DFT results

| Crystal | Space group | measured | Theory | Remark | Result |
|---|---|---|---|---|---|
| orthorhombic caesium periodate (CsIO₄) | Pnma | - | r²SCAN | - | highest phonon frequency 885 cm-1; highest longitudinal phonon frequency at gamma 885 cm-1; mean phonon frequency 300 cm-1; Debye temperature of the mean phonon frequency 576 K; widest phonon gap 478 cm-1; zero point energy 55.9 meV/atom |
| AgInS2 | R-3m | AgInS2 (chalcopyrite, I-42d): Debye temperature 201 K | r²SCAN | - | highest phonon frequency 295 cm-1; highest longitudinal phonon frequency at gamma 280 cm-1; mean phonon frequency 148 cm-1; Debye temperature of the mean phonon frequency 283 K; widest phonon gap 0 cm-1; zero point energy 27.5 meV/atom |
| skutterudite rhodium triantimonide | - | - | r²SCAN | may be too low, without LO-TO splitting | highest phonon frequency 232 cm-1 |
| tetragonal ZnCdS₂ | I4̄2d | - | r²SCAN | - | highest phonon frequency 331 cm-1; highest longitudinal phonon frequency at gamma 331 cm-1; mean phonon frequency 193 cm-1; Debye temperature of the mean phonon frequency 369 K; widest phonon gap 60 cm-1; zero point energy 35.8 meV/atom |
| tetragonal Rh₂ThSi₂ | I4/mmm | - | r²SCAN | - | highest phonon frequency 399 cm-1; mean phonon frequency 211 cm-1; Debye temperature of the mean phonon frequency 404 K; widest phonon gap 81 cm-1; zero point energy 39.2 meV/atom; isochoric specific heat at 298 K 0.228 J/(g K) |
| CoAsS | Pmn21 | - | r²SCAN | may be too low, without LO-TO splitting | highest phonon frequency 396 cm-1 |
| TiI2Cl | Amm2 | - | r2SCAN+U+rVV10 | - | highest phonon frequency 334 cm-1 |
| Na2UO2(BO3) | Cmcm | - | r2SCAN+U | - | highest phonon frequency 1428 cm-1; highest longitudinal phonon frequency at gamma 1428 cm-1; mean phonon frequency 388 cm-1; Debye temperature of the mean phonon frequency 744 K; widest phonon gap 213 cm-1; zero point energy 72.1 meV/atom |
| Bi3TeO7 | C2221 | - | r²SCAN | has imaginary modes; may be too low, without LO-TO splitting | highest phonon frequency 598 cm-1 |
| monoclinic InMgAgSe₃ | Cm | - | r2SCAN+rVV10 | - | highest phonon frequency 322 cm-1; highest longitudinal phonon frequency at gamma 322 cm-1; mean phonon frequency 146 cm-1; Debye temperature of the mean phonon frequency 279 K; widest phonon gap 25 cm-1; zero point energy 27.1 meV/atom |
| tetragonal TiRa₃S₅ | I4/mcm | - | r2SCAN+rVV10 | - | highest phonon frequency 490 cm-1; highest longitudinal phonon frequency at gamma 490 cm-1; mean phonon frequency 164 cm-1; Debye temperature of the mean phonon frequency 315 K; widest phonon gap 181 cm-1; zero point energy 30.6 meV/atom |
| Ba2CoF6 | P-1 | - | r2SCAN+U | - | highest phonon frequency 511 cm-1; highest longitudinal phonon frequency at gamma 509 cm-1; mean phonon frequency 209 cm-1; Debye temperature of the mean phonon frequency 402 K; widest phonon gap 0 cm-1; zero point energy 38.9 meV/atom |
| Sr2CuGaO3S | P4/nmm | - | r²SCAN | - | highest phonon frequency 690 cm-1; highest longitudinal phonon frequency at gamma 687 cm-1; mean phonon frequency 250 cm-1; Debye temperature of the mean phonon frequency 480 K; widest phonon gap 32 cm-1; zero point energy 46.6 meV/atom |
| tetragonal ZnSrAsF | P4/nmm | - | r²SCAN | - | highest phonon frequency 373 cm-1; highest longitudinal phonon frequency at gamma 373 cm-1; mean phonon frequency 165 cm-1; Debye temperature of the mean phonon frequency 316 K; widest phonon gap 0 cm-1; zero point energy 30.7 meV/atom |
| hexagonal NH₄In(C₂O₄)₂·2H₂O | P6₂22 | - | r2SCAN+rVV10 | - | highest phonon frequency 3641 cm-1; highest longitudinal phonon frequency at gamma 3641 cm-1; mean phonon frequency 968 cm-1; Debye temperature of the mean phonon frequency 1857 K; widest phonon gap 1449 cm-1; zero point energy 180.0 meV/atom |
| rhombohedral RhCuF₆ | R3̄ | - | r²SCAN | - | highest phonon frequency 643 cm-1; highest longitudinal phonon frequency at gamma 643 cm-1; mean phonon frequency 308 cm-1; Debye temperature of the mean phonon frequency 591 K; widest phonon gap 28 cm-1; zero point energy 57.3 meV/atom |